First-principles data

With HSE06, we obtain for monoclinic Li2Ni(PO4)2 (Cm, No. 8) a calculated minimum vertical gap between the valence and conduction bands of 0.83 eV. Calculations on triclinic C13H16F3NO (P-1, No. 2) with HSE06 yield a calculated minimum vertical gap between the valence and conduction bands of 4.95 eV and a calculated electronic band gap E_g with SOC included of 4.95 eV. Calculations on triclinic C22H36N4O8 (P-1, No. 2) with HSE06 yield a calculated minimum vertical gap between the valence and conduction bands of 4.90 eV and a calculated electronic band gap E_g with SOC included of 4.90 eV. With HSE06, we obtain for BaEu6H2Si3B6O26 (P6mm) a calculated minimum vertical gap between the valence and conduction bands of 3.30 eV.